We ran HSE06 hybrid DFT on Zn<sub>4</sub>InAs<sub>3</sub> (No. 166) and found that its theoretical band gap with spin-orbit coupling is 0.00 eV.
We ran r2SCAN meta-GGA on Y<sub>2</sub>Fe<sub>2</sub>CP<sub>2</sub> (No. 12) and found that its bulk modulus is 97 GPa.